With PBEsol ΔSCF on r2SCAN+rVV10 geometries, we obtain for a Se atom (in HSe; bonded to H, and to Si of the surface) of reacted H2Se (split into HSe (on Si) and H (on Si)) on clean (100) surface of silicon with p(2×2) ordering of buckled dimers (areal coverage of 0.85 per square nanometer) (remark: its lab check passed, but had no case like this; its calibration, in a metal, may not carry over; other products may be lower) a core-level Se 3d5/2 binding energy (from the vacuum level of the adsorbate-free surface, calibrated to one measured line) of 59.29 eV.